Formula  Symmetry  Case  Functional  Remark  Net p spin on the atom (in its PAW sphere) [electrons]
monoclinic ZrO2  P21/c  Sc on Zr's site next to Sc on Zr's site, charge -1, spin 1/2, about C1 symmetry, nucleus: O with 2 Zr at 2.04 to 2.13 Å and 1 Sc at 2.06 Å, 2.84 Å from the atom with the most spin  HSE  this charge is never the stable one  0.029